Computed values

DFT (r2SCAN) gives tetragonal CoNi5Zn4 [P4/mmm, no. 123] a per-atom electron population of the occupied Co(3d) states of 7.7, an E_F-referenced center of mass of the occupied Co 3d partial DOS of -3.14 eV, a per-atom electron population of the occupied Ni(3d) states of 9.0, an E_F-referenced center of mass of the occupied Ni 3d partial DOS of -1.89 eV, a per-atom electron population of the occupied Zn(3d) states of 10 and an E_F-referenced center of mass of the occupied Zn 3d partial DOS of -7.48 eV. DFT (r2SCAN) gives MnCoAl12 [Amm2] a per-atom electron population of the occupied Mn(3d) states of 6.2, an E_F-referenced center of mass of the occupied Mn 3d partial DOS of -1.93 eV, a per-atom electron population of the occupied Co(3d) states of 8.1, an E_F-referenced center of mass of the occupied Co 3d partial DOS of -2.36 eV, a per-atom electron population of the occupied Al(3p) states of 2.1 and an E_F-referenced center of mass of the occupied Al 3p partial DOS of -4.51 eV. DFT (r2SCAN) gives LiBaRh2As2 [P-3m1] a per-atom electron population of the occupied As(4p) states of 3.9 and an E_F-referenced center of mass of the occupied As 4p partial DOS of -3.85 eV. DFT (r2SCAN) gives Ca2Mg3Cu2Ga [Cm] a per-atom electron population of the occupied Cu(3d) states of 9.8, an E_F-referenced center of mass of the occupied Cu 3d partial DOS of -3.15 eV, a per-atom electron population of the occupied Ga(4s) states of 1.7, an E_F-referenced center of mass of the occupied Ga 4s partial DOS of -5.96 eV, a per-atom electron population of the occupied Ga(4p) states of 3.5 and an E_F-referenced center of mass of the occupied Ga 4p partial DOS of -1.75 eV.